PBEsol, at 300 K with vibrations run on Sr8Pd in Fm-3m finished: finite-temperature volume V at 300 K (DFT-PBEsol, vibrations included) = 48.29 Å3/atom